DFT results

- ZrW2 in P6_3/mmc: r²SCAN calculated density 13.71 g/cm³, mean nearest-neighbour distance 2.822 Å, a-axis lattice constant 5.428 Å, c-axis lattice parameter 8.717 Å, mean distance between the zirconium site and the 16 closest atoms 3.198 Å; vs experimental value: ZrW2 (Cu2Mg type, Fd-3m): density 14.31 g/cm³
- Cu2HgSiO4 in Pmn2_1, -0.75% uniaxial strain along [010]: HSE calculated direct band gap 0.236 eV
- Fe5Co2Pt in R3m, +3% biaxial strain in the (0001) plane: EAM (force field) strain-induced change in total energy 26.17 meV atom⁻¹, mean in-plane stress σ∥ (positive = tensile) 11.50 GPa
- Sc2HfO in P6_3/mmc: HSE near-Fermi-level density of states (DOS, window half-width ≈ 0.2 eV) 0.581 states/eV per atom